Calculated properties

BaSi7P10 (space group P1), +0.8% biaxial strain in the (001) plane / r²SCAN / calculated energy gap 1.05 eV
CaMn2O5 (space group Pmmn) / PBEsol (remark: not the ground state) / net magnetization 0.75 μB per atom
AgGaOS (space group P21/c, #14) / HSE06 / calculated energy gap 1.80 eV
As2C2F12N2Te4 (space group P21/c, #14), under an applied pressure of 1 GPa / HSE06+D3(BJ) / calculated minimum direct band gap 2.052 eV
Mg2PbZnTe4 (space group Pm), +1.5% uniaxial strain along [100], other dimensions held / HSE06 / calculated minimum direct band gap 2.085 eV / median energy of optical transitions 4.697 eV
Mn2Pt3Au3 (space group Pmmm) / LDA (remark: doubtful: it includes the strain energy of another functional's geometry) / enthalpy of formation -0.06 eV/atom
BiBr3 (space group P21/c), +0.5% uniaxial strain along [010] / PBE0@PBE / calculated minimum direct band gap 4.119 eV
Ge2Ga2S5 (space group P-3m1), -2.4% biaxial strain in the (0001) plane / N12-SX / density of electronic states g(E) within roughly 0.2 eV on either side of the Fermi level 0.090 states/eV per atom
CrCo2Ge (space group P4/mmm), -0.8% biaxial strain in the (110) plane / OFR2 / density of electronic states g(E) within roughly 0.2 eV on either side of the Fermi level 0.437 states/eV per atom / mean Fermi velocity ⟨v_F⟩ 2.743 10⁵ m/s / spin polarization near E_F 96.83 % / max. atomic spin moment m_s 2.196 Bohr magnetons
Mn3Pd (space group P-4m2, #115) / PBEsol / net magnetization 0.00 μB per atom
MnRu2Zn (space group Fm-3m, #225) / r²SCAN (remark: not the ground state; doubtful) / net magnetization 0.50 μB per atom
Ag8Ni (space group I4/mmm, #139) / PBEsol / density of electronic states g(E) within roughly 0.2 eV on either side of the Fermi level 0.328 states/eV per atom
LiAl2B6 (space group P6/mmm) / r²SCAN / B_0 181 GPa
B-O5Ta2 / evGW@r2SCAN / calculated energy gap 5.30 eV [expt.: O5Ta2 (phase not stated): band gap 4.0 eV (n-type)]
CdRb2SnTe4 (space group I-42m, #121) / HSE06 / calculated energy gap 1.68 eV
Hf2InN (space group R-3m) / WC / density of electronic states g(E) within roughly 0.2 eV on either side of the Fermi level 0.370 states/eV per atom
Sr4Au3Sb (space group I4/mmm) / r²SCAN / a 5.500 Å / cell parameter along the c axis 15.43 Å / calculated density 7.564 g/cm³ / average nearest-neighbour interatomic distance 3.313 Å / minimum first-shell distance around Sb 3.382 Å / largest Sb–ligand distance in the first coordination shell 3.382 Å
Pt9AuSn2 (space group P4/mmm), +1% biaxial strain in the (001) plane / HSE06 / calculated energy gap 0.00 eV
C10H4O2S4 (space group P-1, #2) / LDA (remark: doubtful: it includes the strain energy of another functional's geometry) / enthalpy of formation -0.11 eV/atom
ordered Ta0.5Nb0.5Ir3 (space group P-6m2, #187), (0001) biaxial strain, ε = +1.5% / PBEsol / density of electronic states g(E) within roughly 0.2 eV on either side of the Fermi level 0.370 states/eV per atom / E_strained − E_unstrained 14.43 meV/atom / mean biaxial stress (tension positive) 10.18 GPa
CuMoZn2 (space group I4/mmm, #139) / PBEsol / density of electronic states g(E) within roughly 0.2 eV on either side of the Fermi level 0.743 states/eV per atom / mean Fermi velocity ⟨v_F⟩ 2.569 10⁵ m/s / spin polarization near E_F -36.77 % / max. atomic spin moment m_s 0.647 Bohr magnetons
SrRh6Sn3As (space group P-6m2) / WC / calculated energy gap 0.00 eV
Ag2SeSiTe2 (space group Cmc21, #36), (100) biaxial strain, ε = -0.8% / r²SCAN / volume per atom 28.2 Å3/atom
BiPTe3 (space group R3m, #160) / HSE06+D3 / calculated energy gap 0.58 eV